Simulation summary

We ran DFT-r2SCAN on Cu(i) migration in titania (anatase, q = +2, unpaired electrons: 1) (remark: this method missed its lab check) and found that its migration barrier in all three dimensions is 0.91 eV. When Zn(i) migration in germania (α-quartz, q = +2) is calculated with DFT-r2SCAN (remark: this method missed its lab check), the energy barrier to migration along [0 0 1] is 0.20 eV. When V(Zn) migration in zinc orthotitanate in No. 95 (ion charge: 2, path: the easiest) is calculated with HSE06 on a learned potential's paths, the diffusion barrier is 0.18 eV. We ran RPA+ on r2SCAN's orbitals on C(i) migration in yttrium oxyfluoride (rhombohedral, q = +4) (remark: In r2SCAN a form with the displaced host atom further from the guest, or the host further rearranged, lies up to 0.2 eV below the lowest compact form; In r2SCAN the search met a form with two or more host atoms on other elements' sites, 1.8 eV under the path's top; this method missed its lab check) and found that its migration energy barrier Em within the (0 0 1) plane is 1.44 eV. When Ru(i) migration in germanium (diamond-cubic, q = 0, unpaired electrons: 2) is calculated with DFT-r2SCAN, the migration barrier in all three dimensions is 0.47 eV. We ran RPA+ on r2SCAN's orbitals on Pd(i) migration in ordered Si0.5Ge0.5 (ordered zinc-blende, q = 0) and found that its migration barrier in all three dimensions is 0.25 eV. We ran RPA+ on HSE06's orbitals on Br(i) migration in ordered In0.5Ga0.5As (ordered zinc-blende, q = +1) (remark: The program warned of gap_may_close; not checked against measurements) and found that its migration energy barrier Em within the (0 0 1) plane is 1.22 eV. We ran RPA+ on HSE06's orbitals on Sb(i) migration in zinc(II) selenide (zinc-blende, q = +1) (remark: this method missed its lab check) and found that its migration barrier in all three dimensions is 0.71 eV. When V(B) migration in iron monoboride in No. 63 (path: the easiest) is calculated with r2SCAN on a learned potential's paths, the diffusion barrier is 0.69 eV. When Ag(i) migration in tungsten diselenide (bulk 2H, q = +1) is calculated with DFT-HSE06 (remark: this method missed its lab check), the migration energy barrier Em within the (0 0 1) plane is 0.52 eV. When Ta(i) migration in boron nitride (zinc-blende, q = +2, unpaired electrons: 1) is calculated with RPA+ on r2SCAN's orbitals (remark: this method missed its lab check), the migration barrier in all three dimensions is 2.35 eV. When diffusion of aluminum-site scandium via aluminum vacancies in aluminum oxide (corundum, q = -3) is calculated with RPA+ on HSE06's orbitals (remark: this method missed its lab check), the migration barrier in all three dimensions is 2.63 eV.